HfCl<sub>4</sub>/α-cristobalite SiO<sub>2</sub>(101) with 4.9 Si–H nm⁻², non-dissociative adsorption, θ = 0.61 nm⁻²; CCSD(T)-corrected RPA+rSE//r2SCAN+rVV10 (remark: not checked against measurements); binding energy to the surface (negative if bound) -0.37 eV
SiH<sub>4</sub> on the bare Si(111) (2×2) adatom–rest-atom surface, non-dissociative adsorption, θ = 0.65 nm⁻²; HSE06-D3//r2SCAN+rVV10 (remark: the same calculation in r2SCAN+rVV10 missed its lab check); binding energy to the surface (negative if bound) -0.37 eV
EtSH adsorbed on Ge(100)-(2×1), with one Cl on each dimer atom, non-dissociative adsorption, θ = 0.78 nm⁻²; RPBE-D3//r2SCAN+rVV10 (remark: not checked against measurements); binding energy to the surface (negative if bound) -0.25 eV
acetylacetone (enol) adsorbed on AlN(0001), with NH2 on three in four of the top Al atoms and NH3 on the rest, non-dissociative adsorption, θ = 1.00 nm⁻²; rev-vdW-DF2//r2SCAN+rVV10 (remark: not checked against measurements; the slab has an unscreened polarization field); binding energy to the surface (negative if bound) -0.52 eV
Cl* on Ir(111) with 7.8 pre-adsorbed CO* per nm², lateral cell area: 1.03 nm²; rev-vdW-DF2 (remark: this method missed its lab check on clean surfaces; the layer rearranges into a higher form than its reference, and a lower one may exist); ΔE<sub>ads</sub> (negative for stable adsorption) -2.87 eV; adsorption energy penalty vs. the clean surface (positive = weaker binding) 0.35 eV
tBuOH adsorbed on hydroxylated monoclinic ZrO2(-111), with 4.5 bridging OH per nm², coverage 0.75 per nm², intact; RPBE-D3//r2SCAN+rVV10 (remark: not checked against measurements; a bond of the surface opens); binding energy to the surface (negative if bound) -1.18 eV
chlorotrimethylsilane on the clean Ni(111) surface, non-dissociative adsorption, θ = 1.20 nm⁻²; vdW-DF2 (remark: the same calculation in r2SCAN+rVV10 missed its lab check); binding energy to the surface (negative if bound) -0.43 eV
Mo(NtBu)2(NMe2)2 adsorbed on Ru(0001), with a full layer of H in fcc hollows, non-dissociative adsorption, θ = 0.63 nm⁻²; vdW-DF2 (remark: not checked against measurements; at best metastable, as a reacted form is lower in r2SCAN+rVV10); binding energy to the surface (negative if bound) -0.80 eV
CH<sub>2</sub>/a-HfO<sub>2</sub> with 6.7 surface OH groups per nm², non-dissociative adsorption, θ = 0.84 nm⁻²; rev-vdW-DF2//r2SCAN+rVV10 (remark: not checked against measurements; one small patch, and a learned potential made the glass; at best metastable, as a reacted form is lower in r2SCAN+rVV10; a bond of the surface opens); binding energy to the surface (negative if bound) -2.58 eV
atomic Cl adsorbed on fluorinated α-Al2O3(0001), with 15.3 bridging F per nm², coverage 0.73 per nm²; rev-vdW-DF2//r2SCAN+rVV10 (remark: not checked against measurements); binding energy to the surface (negative if bound) -0.13 eV; adsorption energy referenced to half a gas-phase Cl<sub>2</sub> molecule 1.28 eV
NO on O-precovered Mo(110) (half monolayer, threefold hollows, 2×1 periodicity), non-dissociative adsorption, θ = 0.89 nm⁻²; r2SCAN+rVV10 (remark: not checked against measurements; a bond of the surface opens); binding energy to the surface (negative if bound) -3.06 eV
HBr/Si<sub>0.5</sub>Ge<sub>0.5</sub>(100) with OH bonded to the dimer Si and H bonded to the dimer Ge, alternating from side to side along the row, non-dissociative adsorption, θ = 0.82 nm⁻²; rev-vdW-DF2//r2SCAN+rVV10 (remark: not checked against measurements; one random arrangement of the alloy); binding energy to the surface (negative if bound) -0.45 eV
SiI2 adsorbed on Si-terminated Mo5Si3(110); optB88-vdW//rev-vdW-DF2 (remark: the same calculation in rev-vdW-DF2 missed its lab check); ΔE<sub>ads</sub> (negative for stable adsorption) -2.81 eV; formation energy taking HI(g), SiH<sub>4</sub>(g) and H<sub>2</sub>(g) as reference states -2.94 eV
atomic Cl adsorbed on W(110), with half a layer of O in threefold hollows (2×1), coverage of 0.88 × 10¹⁴ cm⁻²; RPBE (remark: not checked against measurements); binding energy to the surface (negative if bound) -3.21 eV; adsorption energy referenced to half a gas-phase Cl<sub>2</sub> molecule -1.92 eV
EtCOOH adsorbed on β-Si3N4(0001) with 6.0 NH2 and 6.0 NH per nm², non-dissociative adsorption, θ = 0.67 nm⁻²; rev-vdW-DF2//r2SCAN+rVV10 (remark: not checked against measurements); binding energy to the surface (negative if bound) -0.70 eV
Hdmap adsorbed on Si-terminated NiSi2(111), Hdmap: 1-dimethylamino-2-propanol; RPBE//rev-vdW-DF2 (remark: the same calculation in rev-vdW-DF2 missed its lab check); ΔE<sub>ads</sub> (negative for stable adsorption) 0.08 eV; formation energy with CH<sub>4</sub>(g), H<sub>2</sub>O(g), NH<sub>3</sub>(g) and H<sub>2</sub>(g) as reference species 5.72 eV
H<sub>2</sub>O adsorbed on the Al-terminated RuAl(100) surface pre-covered by 20.5 O nm⁻², lateral cell area: 1.07 nm²; rev-vdW-DF2 (remark: this method missed its lab check on clean surfaces; the surface itself rearranges; the layer has a lower arrangement that the search missed; may include a further rebuilding of the surface); ΔE<sub>ads</sub> (negative for stable adsorption) -1.25 eV; adsorption energy penalty vs. the clean surface (positive = weaker binding) -0.65 eV
AlH3(N(CH3)3) adsorbed on Al-terminated θ-CuAl2(001) precovered with 15.7 Al per nm², lateral cell area: 1.46 nm²; rev-vdW-DF2 (remark: this method missed its lab check on clean surfaces); ΔE<sub>ads</sub> (negative for stable adsorption) -1.10 eV; adsorption energy penalty vs. the clean surface (positive = weaker binding) 0.65 eV
phenol adsorbed on bare CoSi2(111), ending in a Si-Co-Si trilayer, non-dissociative adsorption, θ = 0.91 nm⁻²; r2SCAN+rVV10 (remark: not checked against measurements); binding energy to the surface (negative if bound) -0.84 eV
PhSH adsorbed on bare α-MoO3(010), non-dissociative adsorption, θ = 0.77 nm⁻²; HSE06-D3//r2SCAN+rVV10 (remark: not checked against measurements; the gap nearly closes, so it's sensitive to the cell and method); binding energy to the surface (negative if bound) -0.49 eV
AlCl3 adsorbate on the clean (110) face of rutile-structured GeO2, molecular adsorption, coverage 0.93 nm⁻²; RPBE-D3//r2SCAN+rVV10 (remark: not checked against measurements; depends on the slab's thickness; counts from the monomer, though the vapour can be largely dimers); binding energy to the surface (negative if bound) -2.00 eV
InMe3 adsorbed on a free monolayer of MoS2, non-dissociative adsorption, θ = 0.72 nm⁻²; rev-vdW-DF2//r2SCAN+rVV10 (remark: not checked against measurements); binding energy to the surface (negative if bound) -0.52 eV
Mo(CO)6 adsorbed on Si-terminated tetragonal MoSi2(112) precovered with 19.4 Mo per nm², 1.65 nm² cell; r2SCAN+rVV10//rev-vdW-DF2 (remark: the same calculation in rev-vdW-DF2 missed its lab check on clean surfaces; an adsorbed state may be short-lived); ΔE<sub>ads</sub> (negative for stable adsorption) -5.85 eV
NH<sub>3</sub> on anatase TiO<sub>2</sub>(101) fluorinated to 5.2 nm⁻² terminal F plus 5.2 nm⁻² bridging F, non-dissociative adsorption, θ = 0.86 nm⁻²; ωB97M-V//r2SCAN+rVV10 (remark: not checked against measurements); binding energy to the surface (negative if bound) -0.70 eV